Computed values

Q: What does r2SCAN+rVV10 give for the LuLiCs2Cl6(110) surface (Fm-3m) (top layer half a plane of Cl, then Cs2LiLuCl2)?
A: The E_SS − E_V (filled surface states) is 0.66 eV and the direction-averaged surface stress (tensile positive) is 0.1 N/m.